Simulation summary

PBEsol predicts that Pt2GeSi in #31 ((010)-plane biaxial strain: +1%) has an electronic density of states near the Fermi level (within about 0.2 eV) of 0.240 states/eV per atom, an E(ε) − E(0) of 2.367 meV/atom and a mean in-plane stress σ_∥ (positive = tensile) of 2.299 GPa. PBE gives La2ZrN2S2 in #187 a theoretical direct gap E_g,dir of 0.388 eV. Stillinger-Weber (force field) gives CdHgSTe in R3m (+1.5% shear strain between [1-100] and [0001]) an E(ε) − E(0) of 0.401 meV/atom and a shear stress of 0.294 GPa. MACE-MPA-0 (machine-learned potential) predicts that WMo7N8 in #156 ((0001)-plane biaxial strain: +0.5%) has an atomic volume of 10 Å³ per atom.